Simulation summary

r2SCAN+SOC run on Mg3S2Se (space group No. 71), (100) slab, 9.3-Å-thick slab finished: ionization potential = 5.12 eV
r2SCAN run on K2TlBr3 (space group No. 71), (001) slab, 13.9-Å-thick slab finished: ionization potential = 5.16 eV
PBEsol run on CsKNa2Te2 (space group P-3m1), (11-20) surface, 10.7 Å film finished: ionization potential = 3.94 eV
rSCAN run on Ca2NBr (space group No. 166), (11-20) slab, 3.7-Å-thick slab finished: ionization potential = 3.08 eV